First-principles data

[r²SCAN] Co3Ni2Si10 (P-1), Fe_Ni defect, 1 in 4: average DOS within approximately ±0.4 eV of the Fermi level = 0.271 states/eV per atom
[r²SCAN] CdZnS2 (P-4m2): length of lattice vector a = 3.957 Å, cell length c = 5.709 Å
[GGA-PBEsol] BaSrBiNbO6 (I-4) (remark: doubtful: the cell and its end members may not have kept one structure): alloy formation enthalpy from the I4/m parent compounds Ba2BiNbO6 and Sr2BiNbO6 = 0.436 meV per atom
[PBEsol+D3(BJ)] Bi2TeSe (P3m1): calculated HOMO-LUMO gap = 0.090 eV
[PBE0+D4] InAl3O6 (R3), Ga substituting for Al (site 2 of 3), 1 in 12: calculated width of the largest electronic gap close to E_F = 5.787 eV, calculated HOMO-LUMO gap = 5.787 eV
[PBE+D4] InGaAsSb (P3m1), (11-20) facet, 6.6 Å film: E_vac − E_CBM = 4.27 eV
[PW91] anhydrite III (CaSO4) (P6222): calculated width of the largest electronic gap close to E_F = 5.893 eV, calculated HOMO-LUMO gap = 5.893 eV
[GGA-PBE] CuPt-ordered In0.5Ga0.5As: length of lattice vector a = 4.223 Å, cell length c = 20.73 Å, ρ = 5.202 g/cm3, average nearest-neighbor distance = 2.542 Å, closest atom–atom distance = 2.493 Å
[r²SCAN] Y2ScAlN4 (R3m), neutral Va_Sc defect, 32-atom cell: total spin magnetic moment of the cell = 2.969 μB, maximum spin magnetic moment on a single atom = 0.313 μB
[MS2] K5NaSb2 (P3m1): alloy formation enthalpy from the P63/mmc parent compounds Na3Sb and K3Sb = 23.61 meV per atom
[GGA-PBEsol] 15R-SiC (R3m), neutral Va_C defect (site 4 of 5), 40-atom cell: mean outward NN displacement Δr around the defect = 0.002 Å, greatest distance moved by any host atom = 0.075 Å
[GGA-PBEsol] In2GaN3 (P3m1), Hg substituting for In (site 1 of 2), 1 in 8: calculated HOMO-LUMO gap = 0.000 eV
[DFT-LDA] L10 MnGa, (110) facet, 9.6 Å film (remark: doubtful: it includes the strain energy of another functional's geometry): surface energy σ = 2.03 J m-2
[r²SCAN] Ga5As4Sb (R3m), (11-20) surface, 6.1 Å film (remark: doubtful: it includes the strain energy of another functional's geometry): surface energy σ = 0.68 J m-2
[PBE+D3] wurtzite HgS, Cu_Hg defect, 1 in 18 (remark: doubtful): total spin magnetic moment of the cell = 0.358 μB, maximum spin magnetic moment on a single atom = 0.094 μB
[GGA-PBEsol] MgSb2 (P21/m), (010) facet, 8.1 Å film: average DOS within approximately ±0.2 eV of the Fermi level = 0.313 states/eV per atom
[HSE06@PBE] ordered Ge0.25Si0.75O2 (C2): calculated width of the largest electronic gap close to E_F = 6.831 eV, calculated HOMO-LUMO gap = 6.831 eV
[MACE-MPA-0 (machine-learned potential)] Ta2C (P-31m): elastic constant C44 = 117.6 GPa
[LAK] Hf2TiZr3N4 (Cm) (remark: doubtful: it includes the strain energy of another functional's geometry): alloy formation enthalpy from the Cm parent compounds Hf3Zr3N4 and Ti3Zr3N4 = -7.232 meV per atom
[r²SCAN] Bi3SbS6, 2D sheet (remark: doubtful): valence band maximum below the vacuum level = 6.34 eV
[PBE+D3(BJ)] ordered InSe0.75S0.25 (C2/m), 2D sheet, 1 layer (remark: doubtful): valence band maximum below the vacuum level = 6.12 eV
[GGA-PBEsol] Mo, Co_Mo defect, 1 in 32: length of lattice vector a = 3.119 Å, mean dopant–neighbour distance over the 8 closest atoms = 2.703 Å, change in cell volume per atom = -0.842 %
[PET-MAD-S 1.6 (machine-learned potential)] Al3N2P (P3m1), neutral P-on-Al antisite (next to 3 N), 24-atom cell, from the pure elements: energy of formation = 5.03 eV
[GGA-PBEsol] Y3AlN4 (R-3m), Ge_N defect (next to 6 Y), 1 in 16: ΔE_sub = 6.19 eV